We ran r2SCAN+rVV10//rev-vdW-DF2 on AlH2(Me-amd) adsorbed on Al-terminated Ni2Al3(10-11) (Me-amd: N,N'-dimethylacetamidinate) (remark: the same calculation in rev-vdW-DF2 missed its lab check on binding energies) and found that its harmonic Gibbs free energy of adsorption at 10 Pa and 200 °C is -1.49 eV, its harmonic Gibbs free energy of adsorption at 10 Pa and 300 °C is -1.14 eV and its harmonic Gibbs free energy of adsorption at 10 Pa and 400 °C is -0.79 eV.